First-principles data

2H-tungsten(IV) sulfide (P6_3/mmc), C_S-C_S associate, 2H polytype, at the measured lattice, charge 0, D3h symmetry, local vibrational mode: the 2nd highest of 5, shared by the defect's C and C
functional: DFT-r2SCAN
isotope shift of the harmonic wavenumber (¹³C in place of ¹²C at both of the defect's C): -26.4 cm-1

wurtzite gallium mononitride, Si_Ga-Ca_Ga associate, charge 0, C1 symmetry, local vibrational mode: the 2nd highest of 9, mainly a stretch of N-Si
functional: DFT-r2SCAN
isotope shift of the harmonic wavenumber (³⁰Si in place of ²⁸Si at the defect's Si): -4.8 cm-1
isotope shift of the harmonic wavenumber (¹⁵N in place of ¹⁴N at an N 1.78 Å from the defect's Si): -15.4 cm-1